[SOGGA] MgLa2IrO6, (010) surface slab, thickness ≈ 8 Å, Se substituted for the outermost O: DOS within ~0.2 eV of EF = 0.189 states/eV per atom, spin polarization ratio near the Fermi energy = 51.13 %, highest spin magnetic moment among all atomic sites = 0.245 μ_B
[r2SCAN] Pd2AuZn (space group Fm-3m): cell parameter a = 6.253 Å, density = 12.91 g cm⁻³, average distance from each atom to its closest neighbor = 2.707 Å, min. internuclear distance = 2.707 Å
[r²SCAN+D3(BJ)-ATM] antifluorite Rb2O (space group Fm-3m), neutral O vacancy, 24-atom cell: theoretical largest Eg near the Fermi energy = 1.058 eV, theoretical E_gap (HOMO-LUMO) = 0.708 eV
[HSE06] C14 Laves phase KAg2: DOS within ~0.4 eV of EF = 0.231 states/eV per atom
[LDA] tetragonal Ti3GaN (space group P4/mbm), (101) surface, 13.5 Å thick layer: DOS within ~0.2 eV of EF = 0.911 states/eV per atom
[PBEsol] tetragonal SrRu2Ge2 (space group I4/mmm): enthalpy of formation = -0.49 eV/atom
[HSE06] hexagonal Zr5Sn3C (space group P6_3/mcm), neutral missing Zr atom (V_Zr) (8-fold site), 36-atom supercell, referenced to the pure elements (remark: doubtful: it includes the strain energy of another functional's geometry): energy of formation = 1.99 eV
[PBEsol] monoclinic Ir8Rh2Co (space group C2/m), (100) surface, 13.2 Å thick layer: work function = 5.01 eV
[r2SCAN] CaP2O4H4 (space group C2/c), neutral P vacancy, 44-atom cell, from the pure elements (remark: doubtful: it includes the strain energy of another functional's geometry): energy of formation = 2.53 eV
[PBEsol+DMFT] 211 MAX phase Nb2AlC, substitutional Fe on the Al site (Fe_Al), 25% Fe-doped: largest persistent d-electron local moment in the paramagnet = 1.222 μ_B, largest instantaneous d-shell magnetic moment = 2.166 μ_B
[PBEsol] tetragonal PdNi4 (space group I4/mmm), (101) surface, 10.1 Å thick layer: magnetization M = 0.61 Bohr magnetons per atom
[MACE-MPA-0 (machine-learned potential)] orthorhombic NiRu7Si12 (space group C222): enthalpy of formation = -0.54 eV/atom
[HSE06] orthorhombic Ti4C3O (space group Cmmm), substitutional B on the C site (B_C) (site 2 of 2), on 1 of 12 sublattice sites: substitution energy E_sub = 0.85 eV
[LDA] orthorhombic MgCoAs (space group Pnma), (010) surface, 7.9 Å thick layer (remark: doubtful: it includes the strain energy of another functional's geometry): surface energy γ = 1.36 J/m²
[SOGGA] tetragonal Ba3Ta2O7 (space group I4/mmm), substitutional Nb on the Ta site (Nb_Ta), on 1 of 4 sublattice sites (remark: doubtful: it includes the strain energy of another functional's geometry): substitution energy E_sub = 0.01 eV
[PBEsol] monoclinic AgCu2 (space group C2/m), neutral missing Cu atom (V_Cu) (site 2 of 3), supercell size: 36 atoms (remark: doubtful: it relaxed to a cell whose proportions differ from the given one's by over 8%): DOS within ~0.4 eV of EF = 0.302 states/eV per atom
[rVV10] Hf3TaSe8 (space group P-3m1), neutral Ta-on-Hf antisite (site 1 of 2), 36-atom cell, from the pure elements: energy of formation = 1.90 eV
[HSE06] triclinic In2Al4N3P3 (space group P1), substitutional Sn on the In site (Sn_In) (site 1 of 2), on 1 of 4 sublattice sites: DOS within ~0.4 eV of EF = 0.116 states/eV per atom
[HSE06@PBE] GaAlN2 (space group Pca21), (100) surface, 10.9 Å film: theoretical direct gap Eg,dir = 3.515 eV
[r2SCAN] tetragonal Ca2YCu2 (space group P4/mbm), substitutional Mn on the Cu site (Mn_Cu), on 1 of 12 sublattice sites: DOS within ~0.4 eV of EF = 0.715 states/eV per atom, spin polarization ratio near the Fermi energy = -4.32 %, highest spin magnetic moment among all atomic sites = 4.119 μ_B
[r²SCAN+SOC] BaCu2Si (space group P63/mmc), (11-20) surface, 10.3 Å film (remark: doubtful): DOS within ~0.2 eV of EF = 0.295 states/eV per atom
[rSCAN] trigonal Ca3YAl8 (space group P3m1), neutral interstitial B (B_i), 36-atom supercell, referenced to the pure elements (remark: doubtful: it includes the strain energy of another functional's geometry): energy of formation = 1.26 eV
[PBEsol] orthorhombic MgMnHfSe4 (space group Imma), substitutional Ag on the Mn site (Ag_Mn), on 1 of 4 sublattice sites: substitution energy E_sub = 0.62 eV
[HSE06+D3(BJ)] WSSe (space group Pmma) (remark: doubtful): CBM effective mass = 0.46 m0